1. monoclinic ZrO2 [P21/c], N on O's site next to Ta on Zr's site, charge -1, spin 1/2, on the O site with 4 Zr at a mean 2.21 Å, about C1 symmetry, nucleus: Zr with 7 O at 2.05 to 2.29 Å, 3.48 Å from the atom with the most spin: DD-PBE0 on HSE06 geometries (remark: hardly checked against measurements for such a metal; the isotropic part lacks core polarization) axial ⁹¹Zr hyperfine coupling b (A∥ = a + 2b) 0.55 MHz
2. ordered Hf₀.₅Zr₀.₅O₂ [Pc, no. 7], C on the O site complexed with Al on the Hf site (C_O–Al_Hf), polar orthorhombic phase, Hf and Zr in alternate (001) planes, charge 0, spin 1/2, on the O site with 2 Hf and 1 Zr at a mean 2.11 Å, about C1 symmetry, nucleus: Zr with 7 O at 2.03 to 2.78 Å and 1 C at 2.31 Å, 2.31 Å from the atom with the most spin: PBEsol on HSE06 geometries (remark: the isotropic part lacks core polarization) axial ⁹¹Zr hyperfine coupling b (A∥ = a + 2b) -0.87 MHz